Simulation summary

With rVV10, we obtain for a neutral missing Sn atom in α-tin selenide (32-atom supercell) (remark: doubtful: the cells may differ in a second way, such as a distortion that only some of them made, so their differences needn't come from the stated change) an average outward relaxation of the first-neighbor shell around the defect of 0.532 angstrom and a maximum host-atom displacement of 1.243 angstrom.

Calculations on a neutral missing N atom (site 2 of 4) in monoclinic YSc<sub>2</sub>N<sub>3</sub> [P2/m] (24-atom supercell) with DFT (PBE) yield an average outward relaxation of the first-neighbor shell around the defect of 0.076 angstrom and a maximum host-atom displacement of 0.121 angstrom.

With DFT (PBEsol), we obtain for a neutral Bi vacancy in SnBi [Imm2] (under +2.4% of biaxial strain in the (100) plane, 32-atom cell) an average outward relaxation of the first-neighbor shell around the defect of -0.205 angstrom and a maximum host-atom displacement of 1.519 angstrom.

With DFT (PBEsol), we obtain for a neutral missing vanadium atom (site 1 of 2) in trigonal VSiC<sub>2</sub> [P3m1] (32-atom supercell) an average outward relaxation of the first-neighbor shell around the defect of 0.083 angstrom and a maximum host-atom displacement of 0.137 angstrom.

With DFT (PBEsol), we obtain for a neutral missing Hf atom in trigonal HfZrTiN<sub>3</sub> [P3m1] (24-atom supercell) an average outward relaxation of the first-neighbor shell around the defect of 0.083 angstrom and a maximum host-atom displacement of 0.114 angstrom.

With DFT (PBEsol), we obtain for a neutral missing In atom in tetragonal InAlSb<sub>2</sub> [P-4m2] (32-atom supercell) an average outward relaxation of the first-neighbor shell around the defect of -0.410 angstrom and a maximum host-atom displacement of 0.470 angstrom.

Calculations on a neutral Si-on-Se antisite in tetragonal HgZnSiSe<sub>4</sub> [I-4] (35-atom supercell) with DFT (PBE) yield an average outward relaxation of the first-neighbor shell around the defect of -0.056 angstrom and a maximum host-atom displacement of 0.934 angstrom.

With DFT (PBEsol), we obtain for a neutral missing S atom in rhombohedral TeSO<sub>6</sub> [R-3] (32-atom supercell) an average outward relaxation of the first-neighbor shell around the defect of 0.034 angstrom and a maximum host-atom displacement of 0.134 angstrom.

With DFT (PBE), we obtain for a neutral missing N atom (site 4 of 8) in monoclinic Ge<sub>3</sub>Si<sub>3</sub>N<sub>8</sub> [Pm] (28-atom supercell) an average outward relaxation of the first-neighbor shell around the defect of -0.018 angstrom and a maximum host-atom displacement of 0.034 angstrom.

With DFT (r2SCAN), we obtain for a neutral missing Al atom in cubic LiRhAl<sub>2</sub> [Fm-3m] (32-atom supercell) an average outward relaxation of the first-neighbor shell around the defect of -0.090 angstrom and a maximum host-atom displacement of 0.240 angstrom.

With DFT (r2SCAN), we obtain for a neutral Cu-on-Sn antisite in hexagonal Cu<sub>3</sub>Sn [P6<sub>3</sub>/mmc] (24-atom supercell) an average outward relaxation of the first-neighbor shell around the defect of -0.120 angstrom and a maximum host-atom displacement of 0.179 angstrom.

With DFT (r2SCAN), we obtain for a neutral Be-on-Ga antisite in Be2Ir4GaAl [R-3m] (32-atom cell) an average outward relaxation of the first-neighbor shell around the defect of -0.054 angstrom and a maximum host-atom displacement of 0.057 angstrom.

With DFT (PBEsol), we obtain for a neutral missing Zr atom in orthorhombic HZO [Cmmm] (24-atom supercell) an average outward relaxation of the first-neighbor shell around the defect of 0.159 angstrom and a maximum host-atom displacement of 0.164 angstrom.

With DFT (LDA), we obtain for a neutral missing Ga atom (site 3 of 4) in monoclinic InGa<sub>4</sub>AlN<sub>6</sub> [Cm] (36-atom supercell) an average outward relaxation of the first-neighbor shell around the defect of 0.255 angstrom and a maximum host-atom displacement of 0.309 angstrom.

Calculations on a neutral missing Zn atom (site 1 of 5) in trigonal CdZn<sub>5</sub>S<sub>6</sub> [P3m1] (36-atom supercell) with DFT (PBEsol) yield an average outward relaxation of the first-neighbor shell around the defect of -0.055 angstrom and a maximum host-atom displacement of 0.095 angstrom.

With DFT (r2SCAN), we obtain for a neutral Al vacancy in YAlO3 [Pnma] (40-atom cell) an average outward relaxation of the first-neighbor shell around the defect of 0.137 angstrom and a maximum host-atom displacement of 0.194 angstrom.

Calculations on a neutral Ga vacancy (site 1 of 6) in Ga3As2Sb [Cm] (36-atom cell) with DFT (r2SCAN) yield an average outward relaxation of the first-neighbor shell around the defect of -0.153 angstrom and a maximum host-atom displacement of 0.202 angstrom.

Calculations on a neutral Nb vacancy in BaSrNb2O6 [P4/mmm] (30-atom cell) with DFT (PBEsol) yield an average outward relaxation of the first-neighbor shell around the defect of 0.162 angstrom and a maximum host-atom displacement of 0.333 angstrom.

With DFT (PBEsol), we obtain for a neutral missing In atom (site 2 of 2) in trigonal InGaN<sub>2</sub> [P3m1] (32-atom supercell) an average outward relaxation of the first-neighbor shell around the defect of 0.108 angstrom and a maximum host-atom displacement of 0.184 angstrom.

With DFT (PBEsol), we obtain for a neutral missing Al atom (next to 8 Al and 4 Ni) in orthorhombic nickel trialuminide [Cmmm] (32-atom supercell) an average outward relaxation of the first-neighbor shell around the defect of -0.144 angstrom and a maximum host-atom displacement of 1.433 angstrom.

With DFT (LDA), we obtain for a neutral N vacancy (site 2 of 8) in GaAl7N8 [Cm] (32-atom cell) an average outward relaxation of the first-neighbor shell around the defect of -0.064 angstrom and a maximum host-atom displacement of 0.130 angstrom.

Calculations on a neutral Y-on-Ti antisite in tetragonal YTiGe [P4/nmm] (24-atom supercell) with DFT (PBEsol) yield an average outward relaxation of the first-neighbor shell around the defect of 0.108 angstrom and a maximum host-atom displacement of 0.112 angstrom.

With DFT (PBE), we obtain for a neutral Ta vacancy (site 1 of 2) in MgHfTa2O8 [C2] (24-atom cell) an average outward relaxation of the first-neighbor shell around the defect of 0.374 angstrom and a maximum host-atom displacement of 0.457 angstrom.

Calculations on a neutral missing Al atom (site 4 of 4) in kyanite (Al<sub>2</sub>SiO<sub>5</sub>) (32-atom supercell) with DFT (r2SCAN) yield an average outward relaxation of the first-neighbor shell around the defect of 0.137 angstrom and a maximum host-atom displacement of 0.201 angstrom.

With DFT (PBEsol), we obtain for a neutral missing N atom (site 2 of 8) in monoclinic In<sub>4</sub>Ga<sub>3</sub>AlN<sub>8</sub> [Cm] (32-atom supercell) an average outward relaxation of the first-neighbor shell around the defect of -0.120 angstrom and a maximum host-atom displacement of 0.237 angstrom.

With DFT (PBEsol), we obtain for a neutral missing Si atom (site 2 of 2) in monoclinic GeSi<sub>3</sub>O<sub>8</sub> [C2] (24-atom supercell) an average outward relaxation of the first-neighbor shell around the defect of -0.240 angstrom and a maximum host-atom displacement of 0.944 angstrom.

With DFT (PBEsol), we obtain for a neutral missing Si atom (site 2 of 2) in alpha-silicon nitride (28-atom supercell) an average outward relaxation of the first-neighbor shell around the defect of 0.119 angstrom and a maximum host-atom displacement of 0.278 angstrom.

With DFT (PBE), we obtain for a neutral missing Cl atom (site 1 of 2) in orthorhombic Na<sub>4</sub>Cl<sub>3</sub>Br [Immm] (biaxially strained by -0.75% in the (100) plane, cell of 32 atoms) an average outward relaxation of the first-neighbor shell around the defect of -0.005 angstrom and a maximum host-atom displacement of 0.062 angstrom.

With DFT (PBEsol), we obtain for a neutral Ta-on-Be antisite (14-fold site) in Be12Ta [C2/m] (26-atom cell) an average outward relaxation of the first-neighbor shell around the defect of 0.111 angstrom and a maximum host-atom displacement of 0.695 angstrom.

Calculations on a neutral missing O atom (site 1 of 2) in hexagonal sodium peroxide [P-62m] (36-atom supercell) with DFT (PBE) yield an average outward relaxation of the first-neighbor shell around the defect of -0.109 angstrom and a maximum host-atom displacement of 0.197 angstrom.

With DFT (PBE), we obtain for a neutral W vacancy in TaWB2 [R-3m] (28-atom cell) an average outward relaxation of the first-neighbor shell around the defect of -0.051 angstrom and a maximum host-atom displacement of 0.057 angstrom.

With PBE+D3(BJ), we obtain for a neutral In vacancy in InGaSe2 [P-6m2] (32-atom cell) an average outward relaxation of the first-neighbor shell around the defect of -0.776 angstrom and a maximum host-atom displacement of 1.340 angstrom.